Calculated properties

## Pd2Si3 (space group P63/mmc)
PBEsol results
bulk modulus: 153 GPa